{"compound": "monoclinic AgPd3Te", "space_group": "P21/m", "system": "(010) facet, film thickness 7.1 Å", "method": "r²SCAN", "WF [eV]": 4.78}
{"compound": "hexagonal Cu3Pd", "space_group": "P63/mmc", "system": "(10-10) facet, film thickness 9.0 Å", "method": "HISS", "WF [eV]": 4.79}
{"compound": "hexagonal Sn3Pt2Sc3", "space_group": "P-62m", "system": "(10-10) facet, film thickness 12.8 Å", "method": "SOGGA", "WF [eV]": 3.84}
{"compound": "MgScIr2Ga2", "system": "(11-20) film, about 9 Å thick, with In for the outermost Ga", "method": "HISS", "WF [eV]": 4.32}
{"compound": "SbSeO", "system": "Te substituting for Sb in a sheet, 1 in 10", "method": "HSE", "WF [eV]": 5.28}
{"compound": "RhAg8", "space_group": "I4/mmm", "system": "(001) surface, 4.1 Å film", "method": "r²SCAN", "WF [eV]": 4.51}
{"compound": "In2Se (diindium selenide)", "system": "film with its surfaces parallel to the (001) planes, thickness ~9 Å, Tl replacing the outermost In atoms", "method": "r²SCAN", "WF [eV]": 3.20}
{"compound": "BiSnNi", "system": "film with its surfaces parallel to the (11-20) planes, about 8 Å thick, orientation given in the ordered crystal's axes, with indium in place of the outermost tin", "method": "vdW-DF-cx", "WF [eV]": 4.25}
{"compound": "Ti3IrRh2", "space_group": "P4/mmm", "system": "(101) surface, 8.4 Å film", "method": "HSE", "WF [eV]": 3.58}
{"compound": "trigonal GaMnMoC", "space_group": "P-3m1", "system": "(11-20) facet, film thickness 5.9 Å", "method": "HSE", "WF [eV]": 4.00}
{"compound": "ZrAuGa", "space_group": "P-6m2", "system": "(11-20) surface, 8.7 Å film", "method": "GGA-PBEsol", "WF [eV]": 4.56}
{"compound": "hexagonal FeTaB4", "space_group": "P6/mmm", "system": "(11-20) facet, film thickness 7.7 Å", "method": "HSE", "remark": "doubtful: the cells may be in different spin or electronic states, so their differences needn't come from the stated change", "WF [eV]": 4.63}
{"compound": "tetragonal Co5GeSi4", "space_group": "P4/m", "system": "(110) facet, film thickness 9.1 Å", "method": "r²SCAN", "WF [eV]": 4.60}
{"compound": "tetragonal Ag5ZrSc4", "space_group": "P4/mmm", "system": "(110) facet, film thickness 9.5 Å", "method": "r2SCAN+D3(BJ)-ATM", "WF [eV]": 3.67}
{"compound": "hexagonal NiCo", "space_group": "P-6m2", "system": "(11-20) facet, film thickness 7.4 Å", "method": "GGA-PBEsol", "WF [eV]": 4.54}
{"compound": "orthorhombic AlZnTi3", "space_group": "Cmcm", "system": "(010) facet, film thickness 10.3 Å", "method": "GGA-PBEsol", "WF [eV]": 4.49}